Simulation summary

compound	space group	case	theory	remark	surface energy [J/m²]	expt.
half-Heusler NiTiSi(110)	-	5.9 Å film	PBE	doubtful: it includes the strain energy of another functional's geometry	2.37	-
ZnCd2STe2(010)	Cm	4.4 Å film	PBE	-	0.18	-
rock-salt titanium mononitride(001)	Fm-3m	8.4 Å film	BLYP	doubtful: it includes the strain energy of another functional's geometry	0.87	-
GaAlO3	R-3	(0001) surface, 8.9 Å film	PBE	-	0.90	-
Tc2NbTa(110)	Fm-3m	4.5 Å film	PBEsol	doubtful: it includes the strain energy of another functional's geometry	3.00	-
In	Im-3m	(111) surface, 5.5 Å film	PBE	doubtful	0.33	In (I4/mmm): mean surface energy 0.63 J/m² (generally measured just below melting point)
NbIrSi	Pnma	(100) surface, 9.6 Å film	MACE-MPA-0 (machine-learned potential)	-	2.93	-
Al2GaIn2As5(11-20)	R3m	4.1 Å film	vdW-DF-cx	doubtful: it includes the strain energy of another functional's geometry	0.64	-